AM05 predicts that Ru2CoNiAl4 (space group Cmmm) (remark: doubtful: it includes the strain energy of another functional's geometry) has an alloy formation enthalpy from the P4/mmm parent compounds RuCoAl2 and RuNiAl2 of -8.710 meV atom⁻¹.